- Sr5Au5Zn2 in C2/m: DFT-r2SCAN ε″ (interband, 3 eV) 4.9, ε″ (interband, 5 eV) 4.2
- Zr3TaC4 in Cmmm, No. 65: DFT-r2SCAN Zr 4d electron count per atom (filled states) 2.8, Ta 5d electron count per atom (filled states) 3.5, C 2p electron count per atom (filled states) 3.3, band center ε_2p − EF of occupied C states -3.42 eV
- C8H14CaN4O8S2 in P-1, No. 2: r²SCAN+rVV10 energy spacing of the two uppermost valence bands 0.00 eV
- CaLaAgGa in F-43m, No. 216: DFT-r2SCAN Ga 4s electron count per atom (filled states) 1.4, band center ε_4s − EF of occupied Ga states -5.78 eV, Ga 4p electron count per atom (filled states) 2.7, band center ε_4p − EF of occupied Ga states -1.15 eV